Formula & Symmetry & System & Method & Result \\
\hline
trigonal Pb$_{2}$ZrS$_{3}$Se$_{3}$ & P3m1 & - & r²SCAN+SOC & density of states within about 0.2 eV of the Fermi level 0.103 states/eV per atom \\
Ca2InSn & P4/mmm & - & HSE12s & theoretical band gap 0.0 eV \\
tetragonal W$_{3}$Nb$_{2}$Zr & P4/mmm & lattice fixed to that of MoNb$_{2}$W$_{3}$ & PBEsol+SOC & density of states within about 0.2 eV of the Fermi level 0.920 states/eV per atom \\
monoclinic Sn$_{2}$TiSe$_{6}$ & C2/m & biaxial ε$_{∥}$ = -3%, (001) plane & r²SCAN+rVV10 & longest distance from Sn to its first shell of neighbours 2.769 Å \\